Computed values

We ran rev-vdW-DF2 on interstitial N in the Rh(111) subsurface (weakest-bound of 3 N_ads per cell (5.3 nm⁻²) taken to its lowest-energy site with depth between 2.15 and 4.3 Å, the rest remaining N_ads) and found that its N local vibrational mode (LVM) frequency, lowest of three, host frozen is 475 cm^-1, its middle of the three vibrational frequencies of N (host atoms fixed) is 475 cm^-1 and its highest of the three vibrational frequencies of N (host atoms fixed) is 499 cm^-1.

When the gas-phase dissociative electron attachment e⁻ + W(tBu)F5 → WF5⁻ + tBu is calculated with ωB97M-V//ωB97X-D3(BJ) (remark: not checked against measurements), the thermodynamic threshold energy at 0 K is -0.68 eV.

When a C atom (in CO2; bonded to 2 O, and to C of the surface) of reacted CO2 (turned into C2H3O2 (with CH3 from the slab, on Si)) on TMS-functionalized α-cristobalite SiO2(101) with 2.4 O-TMS and 2.4 OH per nm² (areal coverage of 0.61 per square nanometer) is calculated with r²SCAN on r²SCAN+rVV10 geometries (remark: one of several forms of this termination; other products may be lower), the initial-state Bader charge of C (no core hole) is 1.56 e.

We ran transition-state theory on rev-vdW-DF2//r²SCAN+rVV10 (no better than guessing on published processes) on the initial uptake of (1,3-cyclohexadiene)(p-cymene)ruthenium with no inhibitor on bare Ru(0001) versus β-Si3N4(0001) with 6.0 OH and 6.0 NH per nm² (precursor at 10 Pa) (remark: this method missed its lab check on sticking probabilities; first steps on ideal surfaces, not a film's selectivity; the limits are for a further step that takes 1 s or no time; the slab has a lower form; this approach missed its lab check on selectivity; uptake on Ru(0001) may be too high; uptake on hydroxylated Si3N4 may be too low) and found that its lower bound on log₁₀(r_Ru(0001)/r_Si3N4) for hydroxylated Si3N4 at 150 °C is 15.0, its lower bound on log₁₀(r_Ru(0001)/r_Si3N4) for hydroxylated Si3N4 at 250 °C is 13.2, its lower bound on log₁₀(r_Ru(0001)/r_Si3N4) for hydroxylated Si3N4 at 350 °C is 11.9, its upper bound of log10 of the Ru(0001)-to-hydroxylated-Si3N4 uptake-rate ratio at 150 °C is 19.1, its upper bound of log10 of the Ru(0001)-to-hydroxylated-Si3N4 uptake-rate ratio at 250 °C is 19.4 and its upper bound of log10 of the Ru(0001)-to-hydroxylated-Si3N4 uptake-rate ratio at 350 °C is 19.5.

We ran ωB97M-V/SMD//B3LYP-D4 with 12 explicit outer waters on the formation of [Mn(NH3)3(OH)(H2O)]⁺(aq) from [Mn(NH3)3(H2O)3]²⁺(aq) with release of H⁺ and H2O into solution (remark: this method missed its lab check; the method's mean absolute error on like measurements is 1.6 log units) and found that its pKa (25 °C) is 10.6 and its ΔG° of reaction at 25 °C is 60.7 kJ mol⁻¹.

When Cl in place of one Si atom 4.5 Å below the Si-terminated IrSi(011) surface (axes b < a < c) is calculated with r²SCAN+rVV10 on rescaled rev-vdW-DF2 geometries (remark: the same calculation in rev-vdW-DF2 missed its lab check on pure metals; a whole plane shifted sideways, so it may depend on the slab's size), the E_f(Cl_Si) vs. HCl(g) − 0.5 H2(g) and solid Si is 4.43 eV.

When a vacancy on O's site in bixbyite In2O3 (Ia-3) (charge +2) is calculated with r²SCAN (remark: a lower structure may have been missed; this charge state may not be the stable one), the d(vacancy–In) for the closest In is 2.32 Å, the distance of the 2nd to 3rd closest In atoms from the vacancy site is 2.39 Å, the separation between the vacancy and its 4th closest In atom is 2.48 Å, the d(vacancy–O) for the closest O is 2.56 Å, the distance of the 2nd closest O atom from the vacancy site is 2.63 Å and the distance of the 3rd closest oxygen atom from the vacancy center is 2.66 Å.

When an O atom (bonded to 3 Ga; 2.99 Å from the defect) at an O vacancy holding one H (charge +1; as H on metal; the missing O was bonded to 4 Ga; nearest metals Ga at 1.8 Å, Ga at 2.1 Å, Ga at 2.2 Å, Ga at 2.3 Å and Ga at 3.4 Å) in amorphous Ga2O3 is calculated with r²SCAN (remark: not checked against measurements; a learned potential made the glass; without the cell's charged background, about 0.2 eV higher per unit of positive charge; with the core hole its sign may differ), the O 1s XPS binding energy shift (initial-state approximation) referenced to the mean of all O sites in the defect-free film is 0.41 eV and the defect-induced initial-state shift in the O 1s binding energy of the same atom is 0.00 eV.

We ran PBEsol on r²SCAN geometries on a Si dopant on a N site in tetragonal Ti2CN (I41/amd) (ordered phase of the alloy) (remark: not checked against measurements) and found that its solution energy of Si relative to bulk Si and N2 is 6.05 eV.

We ran ωB97M-V/C-PCM//B3LYP-D4 with no outer waters on the displacement of 2 H2O from [Ni(H2O)6]²⁺(aq) by C5HF6O2⁻(aq) to form [Ni(C5HF6O2)(H2O)4]⁺(aq) (ligand, in any protonation state: hexafluoroacetylacetonate) (remark: the same calculation in ωB97M-V/SMD missed its lab check) and found that its decadic logarithm of the complexation constant at 25 °C is 11.3.

When wurtzite MgO with 12 Be for Mg in 16 formula units (lowest arrangement found, stress-free, space group Pmn21) is calculated with HSE06 on r²SCAN+rVV10 geometries (remark: not checked against measurements; the wurtzite cell's phonons weren't tested), the computed band gap is 7.75 eV.

When a Br dopant on a Se site in wurtzite CdSe (P63mc) is calculated with r²SCAN+rVV10, the QTAIM charge of the Br atom with the defect in the +1 charge state is -0.58 e.